First-principles data

Task: estimate the DFT (r2SCAN) result for a Ti<sub>3</sub>SiC(010) slab in Cmcm (top layer 2 Ti, then Ti).
Answer: E<sub>vac</sub> − E<sub>F</sub> 3.80 eV

Task: estimate the DFT (r2SCAN) result for a Mn<sub>3</sub>Ge<sub>5</sub>(001) slab in P-4n2 (top layer a half-occupied layer of MnGe<sub>2</sub>, then Mn).
Answer: E<sub>vac</sub> − E<sub>F</sub> 4.34 eV

Task: estimate the DFT (r2SCAN) result for a LiEu<sub>2</sub>IrO<sub>6</sub>(001) slab in P2<sub>1</sub>/c (top layer a half-occupied layer of Eu<sub>2</sub>O<sub>2</sub>, then 2 O, LiIr, 2 O, Eu<sub>2</sub>O<sub>2</sub> and 2 O).
Answer: E<sub>vac</sub> − E<sub>F</sub> 3.25 eV

Task: estimate the DFT (r2SCAN) result for the (010) surface of U2O2Cl5 in Cmmm (ending in half a plane of Cl over 2 Cl).
Answer: E<sub>vac</sub> − E<sub>F</sub> 6.17 eV

Task: estimate the DFT (r2SCAN) result for a GdAuSn(10-12) slab in P6<sub>3</sub>mc (top layer a half-occupied layer of Au, then Sn).
Answer: E<sub>vac</sub> − E<sub>F</sub> 3.56 eV

Q: What does DFT (r2SCAN) give for a Hf<sub>2</sub>Cr<sub>2</sub>C<sub>3</sub>(100) slab in C2/m (top layer C, then Hf)?
A: The E<sub>vac</sub> − E<sub>F</sub> is 5.07 eV.

Task: estimate the DFT (r2SCAN) result for a LaPtGe(112) slab in I4<sub>1</sub>md (top layer Pt, then La).
Answer: E<sub>vac</sub> − E<sub>F</sub> 3.57 eV

Task: estimate the DFT (r2SCAN) result for a Co<sub>2</sub>P(100) slab in Pnma (top layer Co, then Co, P, P, Co, Co and Co).
Answer: E<sub>vac</sub> − E<sub>F</sub> 4.46 eV